Calculations on the recoil ejection of P from the surface of pristine InP(110) (kick along the outward normal to the P atom, which has 3 P-In bonds to the surface and lies 0.01 Å below the highest atom, 1.47 nm² cell at 0 K, one trajectory after a recoil of 6.791 eV) with r2SCAN molecular dynamics yield an atomic-sphere-projected spin magnetic moment of the phosphorus at 8.34 fs into the trajectory of 0.00 μ_B, an atomic-sphere-projected spin magnetic moment of the phosphorus at 17.64 fs into the trajectory of 0.00 μ_B, an atomic-sphere-projected spin magnetic moment of the phosphorus at 26.81 fs into the trajectory of 0.25 μ_B, an atomic-sphere-projected spin magnetic moment of the phosphorus at 40.29 fs into the trajectory of 0.88 μ_B, an atomic-sphere-projected spin magnetic moment of the phosphorus at 56.26 fs into the trajectory of 1.05 μ_B and an atomic-sphere-projected spin magnetic moment of the phosphorus at 77.59 fs into the trajectory of 1.12 μ_B.